compound, case, functional, result
NbSSe, "sheet, +1.5% uniaxial strain in its plane, at right angles to a shortest lattice vector", LDA, electronic density of states near the Fermi level (within about 0.2 eV) 0.893 states/eV per atom; energy difference ΔE with respect to the unstrained lattice 1.858 meV per atom; uniaxial stress (tension positive) 1.369 N/m
NaCl-type LuS, -, revTPSS, electronic density of states near the Fermi level (within about 0.2 eV) 0.409 states/eV per atom; mean carrier speed at the Fermi energy 9.447 10⁵ m/s